First-principles data

Zn2SnO4 (P4122) with Sb on 25% of the Sn sites (3.1×10²¹ cm⁻³), periodic array of neutral dopants, at the undoped r2SCAN lattice, no spin-orbit coupling by LAK on r2SCAN geometries (remark: not checked against measurements) -> calculated band gap of the undoped host 2.266 eV
heavily doped InGaZnO4 (R3m) in which 1.4×10²¹ thallium atoms per cm³ replace 11.1% of the zinc atoms, gallium and zinc occupying different crystal layers, neutral dopant superlattice, r2SCAN cell parameters of the undoped host, SOC excluded by r2SCAN meta-GGA (remark: not checked against measurements) -> calculated band gap of the undoped host 1.749 eV